{"compound": "InAl3P2Sb2", "space_group": "C2", "method": "SG4", "computed energy gap [eV]": 1.02}
{"compound": "ordered CaCu₂Se₀.₅S₁.₅", "space_group": "Cm", "method": "r2SCAN", "computed Eg (direct) [eV]": 1.464}